Task: estimate the r2SCAN result for an O atom (bonded to 1 In and 3 Zn; to 2 In and 2 Zn without the defect; 3.54 Å from the defect) at an O vacancy (charge +2; the missing O was bonded to 1 In and 3 Zn; nearest metals Zn at 2.1 Å, In at 2.2 Å, Zn at 2.7 Å, Zn at 2.8 Å and Ga at 3.3 Å) in a-InGaZnO$_{4}$ (low density, 5.53 g/cc) (remark: such values missed their lab check; a learned potential made the glass; the sign means little, as η is near 1).
Answer: ¹⁷O NMR quadrupolar coupling parameter C_Q 1.40 MHz and EFG asymmetry parameter η 0.90

Task: estimate the r2SCAN result for an O atom (bonded to 3 Ga; 2.88 Å from the defect) at an O vacancy (charge 0; the missing O was bonded to 1 In and 2 Ga; nearest metals In at 1.5 Å, Ga at 1.8 Å, Ga at 2.5 Å, Ga at 3.4 Å and Ga at 3.7 Å) in amorphous indium-gallium oxide (1:5 In:Ga) (remark: such values missed their lab check; a learned potential made the glass).
Answer: ¹⁷O NMR quadrupolar coupling parameter C_Q 5.60 MHz and EFG asymmetry parameter η 0.40

Task: estimate the LAK on r²SCAN geometries result for an O atom (bonded to 1 In and 2 Zn; 3.05 Å from the defect) at an O vacancy (charge 0; the missing O was bonded to 1 In, 1 Ga and 2 Zn; nearest metals Ga at 1.7 Å, Zn at 1.7 Å, In at 1.8 Å, Zn at 2.3 Å and In at 3.4 Å) in amorphous In-Ga-Zn-O (In:Ga:Zn = 1:1:2) (remark: such values missed their lab check; a learned potential made the glass).
Answer: ¹⁷O NMR quadrupolar coupling parameter C_Q -2.98 MHz

Task: estimate the LAK on r²SCAN geometries result for an O atom (bonded to 4 In; 3.80 Å from the defect) at an O vacancy (charge +2; the missing O was bonded to 2 In and 1 Zn; nearest metals Zn at 2.1 Å, In at 2.2 Å, In at 2.3 Å, In at 3.3 Å and Zn at 3.5 Å) in amorphous In-Ga-Zn-O (In:Ga:Zn = 2:1:3) (remark: such values missed their lab check; a learned potential made the glass).
Answer: ¹⁷O NMR quadrupolar coupling parameter C_Q -1.65 MHz